DFT results

formula  symmetry  system  method  remark  result
L11 PtCu  R3̄m  (011̄2) face  RPBE  on (01−12), next to Cu and Pt  barrier to splitting adsorbed O2 in RPBE 0.53 eV; barrier to splitting gaseous O2 in RPBE 0.06 eV; energy of O2's fragments side by side in RPBE -1.31 eV; transition-state energy for splitting O2 in RPBE 0.059 eV
MnPd7  Fm-3m  (111) surface  RPBE  on the MnPd3 side of (111), next to Mn and Pd  barrier to splitting adsorbed O2 in RPBE 0.34 eV; energy of O2's fragments side by side in RPBE -1.49 eV